Calculated properties

Formula & Symmetry & Case & Functional & Result & lab value \\
\hline
MgS & F-43m & - & r2SCAN+rVV10 & ρ 2.08 g/cm3; cohesive energy (E_coh) 4.09 eV/atom & MgS (Fm-3m): density 2.66 g/cm³ (calculated from X-ray cell), cohesive energy 185 kcal/mol (298 K) \\
La2(Te2O4)(SO4)2 & P-1 & - & r2SCAN+rVV10 & ρ 4.98 g/cm3; E_hull (compound itself excluded from the hull) 42 meV per atom; cohesive energy (E_coh) 5.12 eV/atom & - \\
trigonal AgZn3ScSe5 & P3m1 & - & r2SCAN+rVV10 & ρ 5.71 g/cm3; E_hull (compound itself excluded from the hull) 87 meV per atom; cohesive energy (E_coh) 3.52 eV/atom & - \\
Rb3SeS2 & Immm & - & r2SCAN+rVV10 & ρ 2.92 g/cm3; E_hull (compound itself excluded from the hull) 25 meV per atom; cohesive energy (E_coh) 2.97 eV/atom & - \\
trigonal MnPdTeO6 & P312 & - & r2SCAN+U & ρ 6.27 g/cm3; E_hull (compound itself excluded from the hull) 19 meV per atom & - \\
TmSc3O6 & Ia-3 & - & r²SCAN & ρ 5.35 g/cm3; E_hull (compound itself excluded from the hull) 20 meV per atom & - \\
MoMn2 & P63/mmc & - & r²SCAN & ρ 8.42 g/cm3; E_hull (compound itself excluded from the hull) 99 meV per atom; cohesive energy (E_coh) 3.93 eV/atom; density of states at the Fermi energy 0.74 per eV per atom & - \\
CaMgO2 & C2/m & - & r2SCAN+rVV10 & ρ 3.48 g/cm3; E_hull (compound itself excluded from the hull) 84 meV per atom; cohesive energy (E_coh) 5.50 eV/atom & - \\
cubic BaIrO3 & Pm-3m & - & r²SCAN & ρ 9.60 g/cm3; cohesive energy (E_coh) 5.25 eV/atom; density of states at the Fermi energy 0.581 per eV per atom & BaIrO3 (5H, C2/m): density 9.08 g/cm³ (crystallographic density) \\
tetragonal AlN & P4_2/mnm & - & r²SCAN & ρ 3.14 g/cm3; cohesive energy (E_coh) 5.79 eV/atom & AlN (P63mc): cohesive energy 266.96 kcal/mol (enthalpy of atomisation at 298.15 K); AlN (phase not stated): density 3.26 g/cm³ (298 K, hexagonal) \\
tetragonal Hf2TiNbGe2 & P-4m2 & - & r²SCAN & ρ 9.94 g/cm3; E_hull (compound itself excluded from the hull) -4 meV per atom; cohesive energy (E_coh) 5.99 eV/atom; density of states at the Fermi energy 0.50 per eV per atom & - \\
tetragonal La2Te3 & P-4m2 & no spin & r2SCAN+rVV10 & ρ 6.14 g/cm3; cohesive energy (E_coh) 5.03 eV/atom & La2Te3 (I-43d): cohesive energy 4.76 eV per atom (heats of formation); La2Te3 (Th3P4-defect structure, I-43d): density 6.6 g/cm³ \\